Simulation summary

Calculations on the (100) surface of SnSi4CGe4 (Imm2) (5.7 Å film) with GGA-PBE yield an E_surf of 0.79 J m⁻².

Calculations on a neutral Te-on-S antisite in Zn4Te2SeS (P-42m) (32-atom cell) with GGA-PBEsol yield a calculated width of the largest electronic gap close to EF of 1.014 eV and a calculated ε(lowest unoccupied) − ε(highest occupied) of 1.014 eV.

With r2SCAN+D3(BJ), we obtain for the antifluorite magnesium silicide(110) surface (4.5 Å film) (remark: doubtful: it includes the strain energy of another functional's geometry) an E_surf of 0.96 J m⁻².

With DFT-LDA, we obtain for a Se_i^× center in aluminium selenide (R3) (30-atom cell, Al-rich) (remark: doubtful: it includes the strain energy of another functional's geometry) a ΔEf of 1.91 eV.

Calculations on the rutile stannic oxide(100) surface (P42/mnm) (7.2 Å film) with GGA-PBE yield an EA of 6.38 eV. When SnO2 (P42/mnm) is measured, the electron affinity is 4.8 eV.

Calculations on the Cs2InAlBr4Cl2(100) surface (I4/mmm) (7.9 Å film) with MACE-MPA-0 (machine-learned potential) (remark: doubtful: the cells may differ in a second way, such as a distortion that only some of them made, so their differences needn't come from the stated change) yield an E_surf of 0.00 J m⁻².

With r2SCAN meta-GGA, we obtain for a Ta_Hf center in HfTiSi4 (Amm2) (1 in 9) an energy of substitution of 0.86 eV.

Calculations on an In_Ti center in zirconium titanate (I-4m2) (1 in 5) with GGA-PBE yield an energy of substitution of 6.51 eV.

With DFT-LDA, we obtain for a (100) film of VO2 (about 11 Å thick) a calculated E_gap of 0.00 eV.

Calculations on PtCoO2 (R-3m) with r2SCAN meta-GGA (remark: doubtful) yield a density of states within about 0.4 eV of the Fermi energy of 0.157 states/eV per atom.

Calculations on a sheet of WMoO6 (Pm) (2 layers) with HSE06@PBE (remark: doubtful) yield an ionization potential of 8.76 eV.

With GGA-PBEsol, we obtain for CaPbB4C4 (I422) an elastic Debye temperature θD of 575.8 K.

Calculations on a F_O center in Cu2OSe (P-4m2) (12.5% F) with DFT-LDA yield a density of states within about 0.4 eV of the Fermi energy of 0.415 states/eV per atom.

Calculations on a Sn_Si center (next to 3 Ge, 2 Si and 5 W) in W2GeSi3 (Fdd2) (1 in 12) with DFT-LDA yield a cell length a of 6.488 Å, a length of lattice vector b of 6.491 Å, a unit-cell parameter c of 15.92 Å, a mean dopant-site bond length (CN = 10) of 2.719 Å and a volume change per atom of 2.692 %.

With rigid-ion Morse (force field), we obtain for the ilmenite-type zinc metatitanate(0001) surface (18.4 Å film) an E_surf of 0.98 J m⁻².

Calculations on P substituting for C in TaNb2CN2 (C2) (under +2.4% of biaxial strain in the (100) plane (on the ordered crystal's own axes), 1 in 4) with GGA-PBEsol (remark: doubtful: it includes the strain energy of another functional's geometry) yield an energy of substitution of 0.41 eV.

Calculations on a Pd_Co center in VCoSi (F-43m) (12.5% Pd) with r2SCAN meta-GGA yield a cell length a of 5.427 Å, a mean dopant-site bond length (CN = 8) of 2.448 Å and a volume change per atom of 2.606 %.

With GGA-PBEsol, we obtain for Si substituting for P (site 3 of 6) in Ga5BP6 (P3m1) (1 in 18) an energy of substitution of 1.59 eV.

With GGA-PBE, we obtain for the WPt(001) surface (Pmma) (10.0 Å film) a density of states within about 0.2 eV of the Fermi energy of 0.824 states/eV per atom.

Calculations on Si4CGe3 (R3m) with GGA-PBEsol yield a density of states within about 0.4 eV of the Fermi energy of 0.085 states/eV per atom.

With GGA-PBE, we obtain for a Li_i^× center in KNaBr2F8 (I422) (24-atom cell) a total magnetization of the cell of 1 Bohr magnetons and a maximum local spin moment of 0.436 Bohr magnetons.

With GGA-PBE, we obtain for GeSiO4 (P21/c) a cell length a of 5.180 Å, a length of lattice vector b of 4.377 Å, a unit-cell parameter c of 5.182 Å, a ρ of 5.107 g/cm³, a mean distance to the closest neighbouring atom of 1.803 Å and a cell angle beta (conventional cell) of 114.3 degrees.

With GGA-PBEsol, we obtain for a neutral Se-on-S antisite (site 1 of 3) in Cd4S3Se (P3m1) (32-atom cell, from the pure elements) a ΔEf of 0.18 eV.

Calculations on the orthorhombic zirconium ruthenium phosphide(010) surface (7.7 Å film) with r2SCAN meta-GGA yield a density of states within about 0.2 eV of the Fermi energy of 0.641 states/eV per atom.